Computed values

When the (001) surface plane of scheelite-type SrZnF4 (11.6-Å-thick slab) is calculated with DFT-HSE06, the surface energy is 0.43 J/m².
We ran DFT-r2SCAN on the (11-20) surface of PtAg3 in R-3m (5.6 Å film) and found that its surface energy is 1.36 J/m².
We ran DFT-PBEsol on the (110) surface plane of silver aluminium oxide (AgAlO2) in I-42d (7.0-Å-thick slab) and found that its surface energy is 1.36 J/m².
We ran DFT-r2SCAN on the (100) surface plane of Ba2ThAg2Se5 in C2/m (12.7-Å-thick slab) and found that its surface energy is 0.47 J/m².
When the (100) surface of Cs2AuBr7 in I4/mmm (4.0 Å film) is calculated with BLYP (remark: doubtful: it includes the strain energy of another functional's geometry), the surface energy is 0.09 J/m².
When the (11-20) surface plane of disodium peroxide (NaO) in P63/mmc (5.5-Å-thick slab) is calculated with MACE-MPA-0 (machine-learned potential), the surface energy is 0.71 J/m².
When the (100) surface of Cu2InFeSe4 in I-42m (8.5 Å film) is calculated with PET-OMat-S (machine-learned potential), the surface energy is 0.55 J/m².
When the (100) surface plane of CaNi2SiAs in I4mm (4.0-Å-thick slab) is calculated with DFT-PBEsol, the surface energy is 1.28 J/m².
We ran DFT-PBEsol on the (100) surface of FeSO4 in Pmn21 (5.9 Å film) (remark: not the ground state) and found that its surface energy is 0.37 J/m².
We ran DFT-PBEsol on the (010) surface plane of Au2Zn3 in Fdd2 (13.2-Å-thick slab) and found that its surface energy is 1.06 J/m².
When the (10-10) surface plane of Mg6RhBi2 in P-62m (14.0-Å-thick slab) is calculated with r2SCAN+SOC (remark: doubtful: it includes the strain energy of another functional's geometry), the surface energy is 0.43 J/m².
We ran DFT-HSE06 on the (100) surface plane of BaCaPt in P4/nmm (11.8-Å-thick slab) (remark: doubtful: it includes the strain energy of another functional's geometry) and found that its surface energy is 0.40 J/m².
We ran MACE-MPA-0 (machine-learned potential) on the (001) surface plane of scheelite-type caesium pertechnetate (10.4-Å-thick slab) and found that its surface energy is 0.20 J/m².
When the (10-10) surface plane of Sc3Rh2In3 in P-62m (6.4-Å-thick slab) is calculated with PET-OMAD-S (machine-learned potential), the surface energy is 1.57 J/m².
When the (100) surface plane of BaPtGe3 in I4mm (4.6-Å-thick slab) is calculated with DFT-PBEsol, the surface energy is 0.85 J/m².
When the (001) surface plane of Ir4Rh3 in I4/mmm (13.3-Å-thick slab) is calculated with MACE-MPA-0 (machine-learned potential), the surface energy is 2.29 J/m².